DFT results

| Formula | Theory | Remark | Reaction energy without zero-point or thermal corrections [eV] | Reaction free energy at 200 °C with each gas at 1 bar [eV] | Reaction free energy at 300 °C with each gas at 1 bar [eV] | Reaction free energy at 400 °C with each gas at 1 bar [eV] |
|---|---|---|---|---|---|---|
| reaction Mo(CH2CHCH2)Cp(CO)2(g) + 3 H2(g) → Mo(s) + 4 C2H4(g) + 2 CO(g) | rev-vdW-DF2 | this method missed its lab check, putting depositions too far uphill | 2.43 | 0.68 | 0.26 | -0.13 |